{"formula": "AsBaTl", "sg": "P3m1, trigonal", "xc": "PET-OMat-S (machine-learned potential)", "volume [Å³ per atom]": 35}
{"formula": "CuNi2Sb", "case": "(110) thin film, ~10 Å thick", "xc": "PBEsol", "lattice parameter a [Å]": 4.173, "lattice parameter b [Å]": 5.901, "nearest-neighbor distance averaged over all atoms [Å]": 2.484, "thickness d from the bottommost to the topmost atom [Å]": 8.881}